First-principles data

| compound | space group | case | method | remark | result |
|---|---|---|---|---|---|
| orthorhombic TiNbCSi | Pmm2 | - | PET-MAD-S 1.6 (machine-learned potential) | - | shear modulus (Hill average) 46.51 GPa; Young's modulus (Hill average) 127.4 GPa; Poisson's ratio (Hill average) 0.369; longitudinal speed of sound in a polycrystal 6.452 km/s; transverse speed of sound in a polycrystal 2.936 km/s; elastic Debye temperature 409.7 K |
| rhombohedral In2Ga3N3Sb2 | R3m | - | r²SCAN | without LO-TO splitting | top optical phonon 708 cm-1 |
| CdTe | - | ε_biax = +1% in the (110) plane | bond-order (force field) | - | energy relative to the unstrained cell 1.372 meV/atom; mean in-plane stress, positive in tension 0.642 GPa |
| rhombohedral GaZn2Ge | R3m | - | rev-vdW-DF2 | - | energy of formation 0.13 eV/atom |